Relaxed structures from a DFT study of the aqueous cleavage of the Mo-O bond of MoO2(OH)-OMoO2OH (a cluster model of MoO3) by F⁻; 2 further explicit waters

They can include metastable forms and fragments. Learned potentials proposed many of the starting structures.

The reactants' complex (1 F, 6 H, 2 Mo and 9 O atoms, charge -1, singlet), relaxed in B3LYP-D4 in a continuum of water:
18
pbc="F F F"
O -1.85 1.418 -0.217
Mo -2.301 -0.268 -0.027
O -3.944 -0.489 -0.502
O -2.107 -0.715 1.641
O -1.161 -1.348 -1.097
Mo 0.683 -1.644 -1.365
O 1.415 -0.224 -2.133
O 0.901 -3.014 -2.381
O 1.454 -1.932 0.159
F 2.136 1.803 -1.116
O 0.438 1.978 0.845
O 0.614 -0.163 2.149
H 0.572 1.099 1.416
H 1.838 0.907 -1.573
H 1.116 1.962 0.11
H -0.475 1.851 0.404
H 1.01 -0.809 1.519
H -0.338 -0.413 2.168

The products' complex (1 F, 6 H, 2 Mo and 9 O atoms, charge -1, singlet), relaxed in B3LYP-D4 in a continuum of water:
18
pbc="F F F"
O -2.115 1.703 0.214
Mo -1.914 0.78 -1.417
O -1.964 -0.941 -1.156
O -3.209 1.26 -2.453
O -0.373 1.186 -2.169
Mo 0.979 0.203 2.348
O -0.565 0.983 2.302
O 1.966 0.843 1.07
O 0.746 -1.481 2.057
F 1.806 0.475 4.028
O 1.68 -0.098 -1.36
O 0.434 -2.179 -0.646
H -1.548 1.447 0.991
H 0.529 -2.105 0.329
H 1.896 0.319 -0.469
H 0.904 0.463 -1.738
H 1.228 -1.01 -1.108
H -0.48 -1.848 -0.825

An intermediate (1 F, 6 H, 2 Mo and 9 O atoms, charge -1, singlet), relaxed in B3LYP-D4 in a continuum of water:
18
pbc="F F F"
O 1.771 1.72 -1.011
Mo 2.266 0.485 0.117
O 3.906 0.024 -0.192
O 2.122 1.096 1.746
O 1.098 -0.982 -0.102
Mo -0.417 -1.653 -1.035
O -0.435 -3.255 -0.46
O 0.212 -1.773 -2.613
O -0.769 0.65 -1.567
F -2.289 -1.551 -1.514
O -0.615 1.276 2.198
O -1.436 -0.869 0.864
H -1.407 1.079 -0.973
H 0.057 1.178 -1.48
H 0.366 1.302 2.117
H -0.922 2.095 1.78
H -1.109 -0.045 1.333
H -2.399 -0.778 0.792

An intermediate (1 F, 6 H, 2 Mo and 9 O atoms, charge -1, singlet), relaxed in B3LYP-D4 in a continuum of water:
18
pbc="F F F"
O -0.796 2.643 0.95
Mo 0.641 1.675 1.115
O 1.513 2.197 2.506
O 1.634 1.851 -0.303
O 0.176 -0.201 1.242
Mo 0.009 -1.884 -0.467
O -1.307 -2.479 0.436
O 0.226 -3.01 -1.729
O -0.763 -0.439 -1.381
F 1.429 -2.511 0.704
O -2.684 1.039 -0.308
O 1.918 -0.745 -1.226
H 2.742 -1.089 -0.847
H -1.492 0.111 -0.96
H -3.178 1.507 -0.998
H -2.138 1.728 0.134
H 1.902 0.214 -0.997
H 0.167 -0.606 2.127

The products' complex (1 F, 6 H, 2 Mo and 9 O atoms, charge -1, singlet), relaxed in B3LYP-D4 in a continuum of water:
18
pbc="F F F"
O -1.961 1.751 0.292
Mo -1.883 0.822 -1.315
O -1.969 -0.864 -1.019
O -3.204 1.314 -2.281
O -0.325 1.205 -2.218
Mo 0.903 0.151 2.349
O -0.779 0.597 2.327
O 1.716 1.009 1.092
O 1.031 -1.541 2.026
F 1.675 0.566 4.028
O 1.765 -0.048 -1.484
O 0.473 -2.319 -0.637
H -1.529 1.34 1.105
H 0.666 -2.178 0.313
H 1.906 0.366 -0.604
H 0.548 0.7 -1.959
H 1.384 -0.936 -1.257
H -0.418 -1.934 -0.757

The products' complex (1 F, 6 H, 2 Mo and 9 O atoms, charge -1, singlet), relaxed in B3LYP-D4 in a continuum of water:
18
pbc="F F F"
O -2.282 0.775 -1.153
Mo -1.183 1.93 -1.871
O -1.986 2.839 -3.099
O 0.166 1.042 -2.544
O -0.553 3.119 -0.533
Mo 1.14 -0.356 1.056
O 2.749 -0.477 1.607
O 0.753 1.305 1.14
O 1.358 -0.589 -0.794
F 0.293 -0.922 2.716
O -1.042 -0.94 0.501
O 1.21 -2.727 0.886
H -1.605 -1.014 1.287
H 0.873 -0.014 -1.453
H -1.522 -0.331 -0.125
H 0.421 -3.096 0.457
H -0.069 2.649 0.186
H 1.281 -3.192 1.736

The reactants' complex (1 F, 6 H, 2 Mo and 9 O atoms, charge -1, singlet), relaxed in B3LYP-D4 in a continuum of water:
18
pbc="F F F"
O 2.233 -0.874 1.923
Mo 1.342 -1.844 0.733
O -0.165 -2.379 1.419
O 2.29 -3.21 0.266
O 0.939 -0.774 -0.728
Mo -0.47 0.138 -1.716
O 0.461 0.796 -2.981
O -1.221 -1.241 -2.383
O -1.903 1.428 -1.792
F 1.524 1.423 2.177
O -1.722 -0.336 0.265
O 0.284 1.808 -0.245
H -1.369 -1.113 0.756
H -2.696 1.231 -1.269
H -1.691 0.396 0.902
H 1.836 0.455 2.119
H -0.387 2.484 -0.063
H 0.715 1.612 0.617
